| Crystal | Space group | Case | Method | Remark | Result |
|---|---|---|---|---|---|
| amorphous Si40O70 (SiOₓ, x = 1.75) | - | one H2O molecule | r2SCAN+rVV10 | not checked against measurements; the glass is a bond-switching model | barrier to permeation (highest point of the easiest path through the glass, relative to the free gas, median over 5 cells) 0.27 eV; barrier to permeation with zero-point energy (highest point of the easiest path through the glass, relative to the free gas, median over 5 cells) 0.37 eV; barrier to diffusion (highest point of the easiest path through the glass, relative to the lowest site, median over 5 cells) 0.79 eV; barrier to diffusion with zero-point energy (highest point of the easiest path through the glass, relative to the lowest site, median over 5 cells) 0.81 eV |
| tin-doped HfO2, antipolar orthorhombic phase (Pbca), dopant concentration 18.8% of cation sites | - | fully relaxed Hf26Sn6O64 supercell, one special quasi-random structure | DFT-LDA | not checked against measurements | shortest edge of the pseudocubic cell 4.954 Å; middle edge of the pseudocubic cell 5.007 Å; longest edge of the pseudocubic cell 5.174 Å |
| 2H-AlN | - | Ni interstitial | DD-RSH-CAM | - | distance from the Ni atom to its nearest neighbour, N (charge +2) 2.05 Å; distance from the Ni atom to its nearest neighbour, N (charge +1) 2.03 Å; distance from the Ni atom to its nearest neighbour, N (charge 0) 1.94 Å; distance from the Ni atom to its nearest neighbour, N (charge -2) 1.99 Å |
| gaseous tricarbonyl(methylcyclopentadienyl)manganese (Mn(MeCp)(CO)3) | - | Mn atom (bonded to 8 C), isolated molecule | r2SCAN on r2SCAN+rVV10 geometries | - | Bader charge of Mn (ground state) 0.97 e; Bader charge of Mn (with the core hole, counting its charge) 0.81 e |
| O interstitial in amorphous In-Ga-Zn-O (In:Ga:Zn = 2:3:1) | - | at a site where it rests at charge 0 as a peroxide ion, with O bonded to In at 2.13 Å, In at 2.19 Å, and O bonded to Ga at 2.00 Å, Zn at 2.01 Å, Fermi level at the conduction band minimum, against ½O2 | HISS | a learned potential made the glass; not checked against measurements, and a related check on crystals missed; one site in one model | formation energy (charge 0) 0.83 eV; formation energy (charge -2) -1.57 eV |
| Y-doped layered hexagonal Al0.75Sc0.25N (8.33% of cation sites, layers held flat) | - | lattice-matched in plane to wurtzite (0001), biaxially strained by +2%, one SQS supercell (Al32Sc12Y4N48) | r2SCAN+rVV10 | - | effective coordination number of N 3.9; mean bond length of N 1.959 Å |
| gas-phase reaction Al(CH3CH(CH3)O)(CH3)2 + Si(OH)(NH2)3 → Al(CH3CH(CH3)O)(OSi(NH2)3)(CH3) + CH4 | - | second reactant: a molecular model of a silanol on nitride; surface modeled: silicon nitride | transition-state theory with Eckart tunneling on PBE0-D3(BJ)//ωB97X-D3(BJ) | not checked against measurements; overstated, as the saddle lies below the reactants | log10 of the rate constant in cm³ molecule⁻¹ s⁻¹ (100 °C, high-pressure limit) -11.9; log10 of the rate constant in cm³ molecule⁻¹ s⁻¹ (200 °C, high-pressure limit) -13.1; log10 of the rate constant in cm³ molecule⁻¹ s⁻¹ (300 °C, high-pressure limit) -13.8; log10 of the rate constant in cm³ molecule⁻¹ s⁻¹ (400 °C, high-pressure limit) -14.2 |
| α-cristobalite SiO2(101) with 4.9 single silanols per nm² | - | reaction O-MoCl4* + MeOH → O-MoCl3(OMe)* + HCl (co-reactant's ligand exchange; following O-H* + MoCl5 → O-MoCl4* + HCl; the grafted Mo is bonded to one O of the surface), 1.63 nm² cell | r2SCAN+rVV10 | the saddle may be that of another motion | zero-point correction to the activation barrier (from the adsorbed state) -0.11 eV; zero-point correction to the transition-state energy (relative to the separated reactants) -0.01 eV |
| glassy In2O3 | - | In atom (neighbours O at 2.02, 2.04, 2.08 and 2.14 Å; nearest metal In at 3.33 Å; 2.19 Å from the defect) at an O vacancy (charge +2; the missing O was bonded to 4 In; nearest metals In at 2.1 Å, In at 2.2 Å, In at 2.9 Å, In at 3.0 Å and In at 3.9 Å) | r2SCAN meta-GGA | not checked against measurements; a learned potential made the glass; without the cell's charged background, about 0.2 eV higher per unit of positive charge; with the core hole its sign may differ | initial-state In 1s binding-energy shift (relative to its element's mean in the defect-free film) 0.38 eV; initial-state In 1s binding-energy shift (relative to the same atom without the defect) 0.55 eV |
| InGaZnO4 | P2/m, monoclinic | Zn–Zn defect pair (Zn_Ga–Zn_Ga), cation-ordered structure, lowest-energy configuration for each charge state | DD-r2SCAN | the supercell may bias an open shell's anisotropy; not checked against measurements | lowest principal value of the elastic dipole (positive if it expands the crystal) (charge 0) 8.2 eV; middle principal value of the elastic dipole (positive if it expands the crystal) (charge 0) 8.5 eV; highest principal value of the elastic dipole (positive if it expands the crystal) (charge 0) 10.6 eV |
| 180° wall with an (100) wall plane in the polar o-phase (Pca2_1) of ZrO2 | - | tetragonal distortion pattern preserved, polar layers aligned, strain perpendicular to the polar axis of +1.5% along a and 0% along b | HSE06 on r2SCAN+rVV10 geometries | not checked against measurements | calculated band gap (of a single domain, on the supercell's k-mesh) 5.49 eV; calculated band gap (with the walls, on the supercell's k-mesh) 5.52 eV; valence band edge relative to a single domain's 0.00 eV; conduction band edge relative to a single domain's 0.03 eV |
| clean Ru(0001) | - | reaction [C2F3O2]* + Ru(tmm)(CO)3 → [C2F3O2]Ru(tmm)(CO)2* + CO (Ru(tmm)(CO)3 = tricarbonyl(trimethylenemethane)ruthenium) at a full inhibitor layer of CF3COOH (bound by CF3COOH → C2O2F3* + ½ H2; 6.3 per nm²), 1.57 nm² supercell | r2SCAN+rVV10 | a spectator ligand has slipped on or left its metal | reacting Ru-O distance at the transition state 2.30 Å; reacting Ru-C distance at the transition state 2.97 Å |
| clean TiN(100) | - | reaction [C2H5S]* + Ru(tmm)(CO)3 → [C2H5S]Ru(tmm)(CO)2* + CO (Ru(tmm)(CO)3 = tricarbonyl(trimethylenemethane)ruthenium) at a full inhibitor layer of ethanethiol (bound by EtSH → C2H5S* + ½ H2; 5.0 per nm²), less one molecule per cell,, 1.78 nm² supercell | r2SCAN+rVV10 | an unconfirmed saddle | reacting Ru-S distance at the transition state 3.12 Å; reacting Ru-C distance at the transition state 2.72 Å |
| MoSi2–TiN–MoSi2 sandwich (electrodes: C11b (110), interlayer: Ti-terminated NaCl-structure (111), 7 atomic planes) | - | layers given from bottom to top, coincidence supercell of 3:7:3 surface cells, strain ≤ 0.8%, close-packed directions rotated by 19° then 19° from one crystal to the next | RPBE | the same calculation in r2SCAN missed its lab check; an idealized interface | work of adhesion (between the TiN and the upper MoSi2) 3.83 J/m² |
| ion-pair process e⁻ + AlH3(PH3) → [AlH3]⁻ + [PH3]⁺ + e⁻ (gas phase) | - | - | r2SCAN-D4//ωB97X-D3(BJ) | not checked against measurements | thermochemical threshold energy at 0 K 9.77 eV |
| diamond cubic Si | - | C–Sb defect pair (C_i–Sb_Si), charge +1, Cs symmetry, local vibrational mode: the 2nd highest of 3, mainly a stretch of Si-C | RPBE at r2SCAN's lattice | - | harmonic wavenumber (64-site cell, one k-point) 918 cm-1 |